formula; theory; remark; result
Ni2Si on InGaAs2(001); r²SCAN with HSE06 band edges; "this method failed a lab check: a barrier's change between two contacts on one III–V crystal; this method failed a lab check: a barrier's change between two nitrides or other such compounds on Si or Ge"; "n-type barrier height -0.0397 eV; p-type barrier height 0.559 eV"
orthorhombic MoO3(100) grown on orthorhombic Sr2PdO3(001); r²SCAN+rVV10 with HSE06 band edges; -; "valence band offset ΔE_v (positive if lower in Sr2PdO3) -2.43 eV; conduction band offset ΔE_c (positive if lower in Sr2PdO3) -1.26 eV"
Fm-3m CaF2(110) on P2/c GdTaO4(001); r²SCAN+rVV10 with HSE06 band edges; 4f levels left out; "valence band offset ΔE_v (positive if lower in GdTaO4) -2.22 eV; conduction band offset ΔE_c (positive if lower in GdTaO4) 1.67 eV"
orthorhombic CaNb2O4(100)/cubic SrS(100) interface; r²SCAN+rVV10; -; "separation work 0.331 J/m^2; closest atomic contact across the interface 2.83 Å; interface dipole potential step ΔV 1.48 eV"
Pm-3m ScAl3(100) on R-3m RbDyS2(10-11), fit 3; r²SCAN+rVV10; -; "closest atomic contact across the interface 2.54 Å; interface dipole potential step ΔV 1.66 eV"
Fm-3m ScN(100) on P42/mnm MgSb2O6(001), fit 2; r²SCAN+rVV10; -; "separation work 2.50 J/m^2; closest atomic contact across the interface 2.10 Å; interface dipole potential step ΔV -2.18 eV"
cubic MgPd(111)/wurtzite-stannite Cu2HgSiSe4(010) interface; r²SCAN+rVV10; this method failed a lab check: work of separation; separation work 1.31 J/m^2
P-3m1 MgBe2N2(0001) on I4/mmm SrO2(001); r²SCAN+rVV10; -; "separation work 0.542 J/m^2; closest atomic contact across the interface 1.88 Å; interface dipole potential step ΔV 0.783 eV"
cubic ZrOS(100) covered by cubic VN(100); r²SCAN+rVV10 with HSE06 band edges; this method failed a lab check: a barrier's change between two metals on one substrate; "n-type barrier height 1.38 eV; p-type barrier height 2.11 eV"
P63/mmc PtSn(10-10) on R-3m LiCoO2(10-14); r²SCAN+rVV10; this method failed a lab check: work of separation; separation work 1.14 J/m^2
hexagonal Zr5Ge3(10-10)/half-Heusler YPtSb(110) interface; r²SCAN+rVV10; this method failed a lab check: work of separation; separation work 2.77 J/m^2
orthorhombic SrV2O6(100) grown on tetragonal SrS2(100); r²SCAN+rVV10 with HSE06 band edges; -; "valence band offset ΔE_v (positive if lower in SrS2) -3.51 eV; conduction band offset ΔE_c (positive if lower in SrS2) -1.68 eV"
cubic ThN(100)/hexagonal BN(0001) interface; r²SCAN+rVV10; -; "closest atomic contact across the interface 3.01 Å; interface dipole potential step ΔV 0.625 eV"
cubic InP(111)B/hexagonal CdSe(10-10) interface; r²SCAN+rVV10; -; "separation work 0.954 J/m^2; closest atomic contact across the interface 2.52 Å; interface dipole potential step ΔV -0.536 eV"
ε-GaSe(0001) covered by fcc Co(111); r²SCAN+rVV10 with HSE06 band edges; this method failed a lab check: a barrier's change between two metals on one substrate; "n-type barrier height 0.516 eV; p-type barrier height 1.26 eV"
body-centered cubic W(110)/orthorhombic CaSnO3(100) interface; r²SCAN+rVV10; this method failed a lab check: work of separation; separation work 3.04 J/m^2
rhombohedral KPrO2(0001) covered by orthorhombic Ag3Sn(001); r²SCAN+rVV10 with HSE06 band edges; "this method failed a lab check: a barrier's change between two metals on one substrate; 4f levels left out"; "n-type barrier height 4.29 eV; p-type barrier height 0.735 eV"
fcc Cu(111)/tetragonal TaP(103) interface; r²SCAN+rVV10; -; "separation work 2.89 J/m^2; closest atomic contact across the interface 2.22 Å; Φ(Cu) − Φ(TaP) -0.0453 eV"
monolayer α-In2Se3 (tetrahedral In down) on Au(100); r²SCAN+rVV10 with HSE06 band edges; this method failed a lab check: a barrier's change between two contacts, against spectra; "n-type barrier height 0.420 eV; p-type barrier height 1.12 eV"
In0.875Ga0.125As0.625P0.375/In0.625Al0.375As0.8125P0.1875 on InP(001); HSE06 + spin-orbit coupling; -; "conduction band offset ΔE_c (positive if lower in In0.875Ga0.125As0.625P0.375) 0.414 eV; valence band offset ΔE_v (positive if lower in In0.625Al0.375As0.8125P0.1875) 0.184 eV; theoretical energy gap of In0.875Ga0.125As0.625P0.375 0.729 eV; theoretical energy gap of In0.625Al0.375As0.8125P0.1875 1.33 eV"
WSe2 on Mo0.75W0.25Te2; r²SCAN+rVV10 with HSE06 band edges; this method failed a lab check: barrier for holes; valence band offset ΔE_v (positive if lower in WSe2) 0.202 eV
A15 Nb3Au(100)/tetragonal TeO2(100) interface; r²SCAN+rVV10; -; "closest atomic contact across the interface 1.83 Å; interface dipole potential step ΔV 0.373 eV"
Bi contact to ZnTe(001); r2SCAN; -; interface energy 0.498 J/m^2
rhombohedral KYS2(10-14)/trigonal CaI2(0001) interface; r²SCAN+rVV10; -; "separation work 0.214 J/m^2; closest atomic contact across the interface 3.50 Å; interface dipole potential step ΔV 0.195 eV"
tetragonal Cu2ZnSiTe4(001)/orthorhombic Al4CO4(010) interface; r²SCAN+rVV10; -; "separation work 0.491 J/m^2; closest atomic contact across the interface 1.96 Å; interface dipole potential step ΔV 0.624 eV"
monoclinic CuAl(001)/tetragonal ThOS(001) interface; r²SCAN+rVV10; -; "closest atomic contact across the interface 2.32 Å; interface dipole potential step ΔV -0.337 eV"
cubic Ba2MgWO6(110) grown on cubic InP(110); r²SCAN+rVV10 with HSE06 band edges; -; "valence band offset ΔE_v (positive if lower in InP) -2.43 eV; conduction band offset ΔE_c (positive if lower in InP) 0.477 eV"
MgBr2/arsenene vdW heterojunction; r²SCAN+rVV10; -; "binding energy E_b 9.70 meV/Å²; vertical distance between the layers 3.68 Å; potential step due to the interface dipole -0.128 eV"
Al2O3 with an Ir3Ni metal gate; r2SCAN; "a learned potential made the glass; this method failed a lab check: effective work function on HfO₂"; effective metal work function 4.93 eV
PtTe2–ML ZrSe2 interface; r²SCAN+rVV10; -; "unrelaxed separation energy per unit area 0.283 J/m^2; vertical distance between the monolayer and the surface 3.38 Å; contact work function 4.41 eV; vacuum level shift on adding the 2D layer 0.752 eV"
monoclinic Zn2V2O7(110) grown on hexagonal BN(0001); r²SCAN+rVV10 with HSE06 band edges; -; "valence band offset ΔE_v (positive if lower in BN) -1.98 eV; conduction band offset ΔE_c (positive if lower in BN) -4.04 eV"
GaN–B0.9Hf0.1O1.55 interface; dielectric-dependent PBE0; a learned potential made the glass; theoretical insulator band gap 9.47 eV